DFT results

Calculations on cubic ZrAuAl in F-43m with the relaxation of a second structure type (r²SCAN) yield a calculated functional's gap in the ZrBeSi-type form of 0.00 eV.